We ran ωB97M-V//r2SCAN+rVV10 on the reaction O-H* + MoO2Br2 → O-MoO2Br* + HBr at a full inhibitor layer of acetic acid (bound by AcOH + OH* → C2H3O2* + H2O; 3.4 per nm²) on amorphous SiO2 with 4.1 OH per nm² (1.45 nm² cell) (remark: not checked against measurements; one patch of a glass that a learned potential made; the slab has a lower form) and found that its apparent activation energy relative to the separated reactants is 0.64 eV, its energy barrier with respect to the adsorbed state is 1.60 eV, its transition-state destabilization by the inhibitor (positive if raised), inhibited minus uninhibited surface at their respective best sites is 0.63 eV, its ΔE_rxn (separated reactants → adsorbed products) is -0.35 eV and its energy of the separated products relative to the separated reactants is -0.06 eV. When an H atom (of a hydroxyl; nearest O at 0.996 and 1.60 Å; its O has Zn at 2.12 Å (which has 5 O), In at 2.24 Å (6 O), In at 2.31 Å (6 O)) at interstitial H (charge -1; as a hydroxyl; nearest metals In at 2.3 Å, In at 2.5 Å, Zn at 2.5 Å, In at 2.6 Å and In at 2.8 Å) in amorphous mixed oxide of indium, gallium and zinc in the atomic proportions 4:2:3 is calculated with LAK on r2SCAN geometries (remark: such values missed their lab check, which had only other elements; a learned potential made the glass; metals trap two of the electrons, and in HSE06 such forms are almost never as stable as charge +1), the C_Q (e²qQ/h) of ²H is 0.189 MHz and the EFG asymmetry parameter η is 0.08.